formula  symmetry  case  method  remark  result
RuIr3Si8  Cmmm  -  PET-OMAD-S (machine-learned potential)  -  formation enthalpy -0.5 eV/atom
rock-salt AgCl  Fm-3m  Pb substituting for Ag, 1 in 16  TPSS  doubtful: it includes the strain energy of another functional's geometry  substitution energy 0.0 eV